Calculated properties

Janus SnSSe (P3m1), sheet, 3 layers by PBE+D3 -> computed lowest direct bandgap 1.026 eV
cubic ruthenium ditelluride, (001) slab, d_slab = 9.6 Å by PBEsol -> computed lowest direct bandgap 0.429 eV